First-principles data

* ordered Zr0.5Ti0.5PBr, 2D form: hybrid DFT (HSE06) (remark: doubtful: this k-mesh is coarse for a metal) work function Φ 5.09 eV
* InFeO2 (Fddd): PBE+U net spin moment 0.00 μB per atom
* HfNi5 (F-43m), -3% uniaxial strain along [110]: DFT (PBE) (remark: doubtful) spin polarization near the Fermi level -12.91 %, max. atomic spin moment ms 0.160 μB
* MoSeTe, 2D form, +0.75% uniaxial strain in its plane, at right angles to a shortest lattice vector: DFT (PBE) lowest zone-centre optic mode frequency (negative when imaginary) 132.7 1/cm
* NbMoS3Se (P3m1), at 1.5 GPa: PBE+D3(BJ) near-Fermi-level density of states (DOS, window half-width ≈ 0.4 eV) 0.362 states/eV per atom
* Ni5Pd3 (I4/mmm): MEAM (force field) B0 187 GPa
* Pb2Hg3S5 (I-4m2), -3% biaxial strain in the (001) plane: DFT (PBEsol) εzz (z normal to the (001) plane) 4.234 %
* As4Se3S3, sheet, +2% uniaxial strain along a shortest lattice vector: PBE0@PBE (remark: doubtful) E_vac − E_CBM 3.01 eV